DFT results

## the second transition state in the aqueous oxidation of the Ga-N bond of GaCl2(H2O)-NH2 (a cluster model of GaN) by H2O2, 3 further explicit waters, etchant at 1 mol/L, multistep oxidation; at this point: Ga-O forms, N-O forms, Ga-N breaks and O-O breaks
ωB97M-V/SMD//B3LYP-D4 results
remark: probably too high, as this functional overestimates saddles with a long O-O bond
q_IAO(central Ga): 1.06 e
IAO charge q(N) of the leaving atom: -0.75 e
WBI(Ga–O, forming): 0.35

## second transition state for cleavage of the Ga–As bond in the GaAs cluster model Ga(OH)2(H2O)-AsH2 by OH⁻ in water, 6 further explicit waters, etchant at 1 mol/L, hydrolysis; at this point: H transfer
ωB97M-V/SMD//B3LYP-D4 results
q_IAO(central Ga): 1.35 e
IAO charge q(As) of the leaving atom: -0.45 e